{"formula": "the Σ53 (950)[001] symmetric tilt grain boundary in fcc Cu", "xc": "PBEsol + Landauer transport", "remark": "the same calculation in r2SCAN missed its lab check", "areal resistance [fΩ m²]": 0.136, "⟨R⟩, average electron reflection probability [%]": 13.6, "area-normalized Landauer conductance [×10¹⁵ S/m²]": 1.003}
{"formula": "gaseous tetrakis(dimethylamido)molybdenum (Mo(NMe2)4)", "case": "N atom (bonded to 2 C and Mo; one of 4 alike), isolated molecule", "xc": "PBEsol ΔSCF on r²SCAN+rVV10 geometries", "remark": "its lab check passed, but lacked some of these elements", "N 1s photoelectron peak position on a vacuum-referenced binding-energy scale calibrated with one experimental line [eV]": 403.26, "ΔE_B(N 1s) relative to N bound to 3 H in NH3(g) [eV]": -2.26}
{"formula": "monoclinic hafnia", "sg": "P2_1/c", "case": "Si substituting for Hf neighboring H at an interstitial site, most favourable atomic arrangement for each defect charge", "xc": "DD-r²SCAN", "remark": "not checked against measurements", "relaxation volume in charge state +1 with the Fermi level at the valence band maximum [Å3]": 3.6, "ΔV_rel (q = +1, E_F = E_C) [Å3]": 4.9, "∂E^f/∂ε_biax, (001) plane, tensile ε > 0, q = +1, E_F = VBM [meV/%]": 93, "linear coefficient of E_f(ε) for uniaxial stress in the [100] direction, ε > 0 in tension, charge state +1, ε_F at the VBM [meV/%]": 82}
{"formula": "hydroxyl-covered monoclinic ZrO2(-111) with a bridging OH density of 4.5 × 10¹⁴ cm⁻²", "case": "O atom (in C6H18N3O3Zr; bonded to C and O) of the adsorbed product of the step O-Zr(NMe2)3* + O3 → O-Zr(NMe2)2(NMeCH2-OOOH)* (earlier: Zr(NMe2)4 binds at O-H and loses NMe2 as HNMe2), at a coverage of 0.75/nm²", "xc": "PBEsol ΔSCF on r²SCAN+rVV10 geometries", "remark": "not checked against measurements; the product may have lower forms; less sure, as electrons probably drifted into a level that the hole pulls down", "O 1s binding energy minus that of O bonded to O in gaseous O3 [eV]": -3.50}